First-principles data

TiMo [Cmmm], (010) facet, 7.0 Å film / DFT-PBE / work function: 4.67 eV
BaSrZrTiO6 [Pm] / rev-vdW-DF2 (remark: doubtful: it includes the strain energy of another functional's geometry) / energy of mixing from BaSrTi2O6 and BaSrZr2O6 in the Amm2 structure: 14.29 meV/atom
theta-Al2Cu, (101) facet, 3.7 Å film / DFT-PBEsol / work function: 4.51 eV
YScAl2N4 [Pmm2] / PET-OMat-S (machine-learned potential) / highest zone-centre vibration of the computed cell: 698.7 cm⁻¹
ordered GaAs0.2Sb0.8 [Cm], (010) facet, 4.3 Å film / DFT-PBEsol / surface energy: 0.47 J/m²
BaSrNb2O6 [Cmmm], neutral H in an interstitial position, 30-atom cell, from the pure elements / DFT-PBE (remark: doubtful: it includes the strain energy of another functional's geometry) / defect formation energy: 1.51 eV
Zr2Pt2SiGe3 [Pmm2] / MACE-MPA-0 (machine-learned potential) / elastic Debye temperature: 301.1 K
H2Zn4AsPO10 [P1] / HSE06@PBE / calculated band gap: 4.83 eV
L12 YPt3 [Pm-3m], neutral Pt vacancy, 32-atom cell, Pt-rich / PET-OMat-S (machine-learned potential) / defect formation energy: 1.56 eV
CaF2 [Fm-3m] / DFT (r2SCAN) / calculated band gap: 7.78 eV [measured: band gap = 12.0 eV (fluorite)]
Na2LiGa3S3Se3 [P31m], (10-10) facet, 16.7 Å film / HSE06@PBE (remark: doubtful: the cells may differ in a second way, such as a distortion that only some of them made, so their differences needn't come from the stated change) / calculated smallest direct gap: 2.879 eV
Ti2CTe2 [I4/mmm], As substituting for Te, 1 in 10 / r2SCAN+rVV10 / lattice constant a: 4.138 Å / lattice constant c: 13.05 Å / mean distance from the doped site to its 4 nearest neighbours: 2.575 Å / change in volume per atom: -1.038 %
TiSiN2O [Cc] / DFT-PBEsol / energy of formation: -1.79 eV per atom
Mg2AsCl [R3m], (11-20) facet, 4.4 Å film / DFT-PBEsol / surface energy: 0.33 J/m²
RuIr2NiSi8 [Cmmm] / DFT (r2SCAN) / energy of formation: -0.42 eV per atom
NbWGe2Si2 [Cm], (010) facet, 9.8 Å film / r2SCAN+rVV10 / work function: 4.67 eV
Sc2O3 [R3m], (11-20) surface, 10.2 Å film / DFT-PBE / calculated band gap: 3.73 eV [measured: bulk Sc2O3 (bixbyite, Ia-3): band gap = 6.3 eV]
Zn2AsBr [R3m], (11-20) facet, 6.1 Å film / DFT (LDA) / calculated smallest direct gap: 1.395 eV
BiSb3Se6, neutral antisite Bi on the Sb sublattice (site 1 of 3) in a sheet, 20-atom cell / DFT-PBE / ionization potential: 5.47 eV
layered alpha-lithium aluminate, P incorporated on the O sublattice, under -0.75% of biaxial strain in the (0001) plane ({111} on the underlying cubic axes), 1 in 14 / mBJ / net spin moment of the cell: 1 μB / largest spin moment on one atom: 0.408 μB
Na4ZrCO6 [C2], (100) facet, 9.3 Å film / DFT (LDA) (remark: doubtful: it includes the strain energy of another functional's geometry) / surface energy: 0.59 J/m²
NbWS4 [Cm], nanosheet, 1 layer / optB86b-vdW / work function: 6.05 eV
AuGa [Pnma], (100) surface, 9.3 Å film / DFT (LDA) (remark: doubtful: it includes the strain energy of another functional's geometry) / surface energy: 1.15 J/m²
Cr3Si-type trimolybdenum silicide, W incorporated on the Mo sublattice, 8.33% W / DFT-PBEsol / density of states within about 0.4 eV of the Fermi level: 0.468 states/eV per atom